DFT results

formula & system & method & remark & (−3/−2) defect level above the top of the valence band [eV] & (−3/−2) defect level below the bottom of the conduction band [eV] \\
\hline
baddeleyite-type hafnium oxide & vacant Hf site, net spin 0 μB at charge -2 and 1 μB at charge -3, in a metastable form at charge -3 & DD-r2SCAN & one charge is never the lowest (negative U) & 2.52 & 4.06 \\